* a-InGaZnO4 cooled at a rate of 3 × 10¹² K/s, O atom (neighbours Ga at 1.83 Å (which has 4 O), Ga at 1.93 Å (5 O), Zn at 2.04 Å (4 O)), defect-free, quenched sample 4: HSE06 ΔSCF on r2SCAN geometries (remark: not checked against measurements; a learned potential made the glass) O 1s core-level shift (CLS) from the mean O binding energy in the pristine film -0.27 eV